Simulation summary

r²SCAN gives ZnNi₄AlP in #123 an enthalpy of formation of -0.44 eV atom⁻¹.

HSE06 gives RhBiSe in P213 a volume of 20.8 A^3/atom.